DFT results

Task: estimate the SCAN result for the (100) surface of GeSc2Te4 [I-4m2] (8.9 Å film).
Answer: theoretical band-gap energy 0.66 eV